Simulation summary

[B3LYP-D4/C-PCM with no outer waters] [Cu(NH3)3(H2O)2]2+ in water, square pyramidal, doublet: O–H bond length of the H with the most positive partial charge = 0.972 Å, zero-point energy correction = 431.1 kJ/mol, ligancy of Cu = 5
[B3LYP-D4/C-PCM with no outer waters] [In(C3H4N2)(H2O)5]³⁺(aq), octahedral, singlet, ligand bound by 1 ring N, protonated at ring N; ligand, in any protonation state: imidazole: O–H bond length of the H with the most positive partial charge = 0.974 Å, zero-point energy correction = 517.3 kJ/mol, ligancy of In = 6